Calculated properties

Calculations on C10H10Br2N2Pd in C2/m (-3% biaxial strain in the (100) plane, other dimensions held) with rVV10 (remark: doubtful) yield a hole mass (harmonic mean over directions) of 2.775 m_e. Calculations on triclinic Cs₂H₂SSe in #2 (P = 1.5 GPa) with r²SCAN+D4 yield a hole mass (harmonic mean over directions) of 0.848 m_e.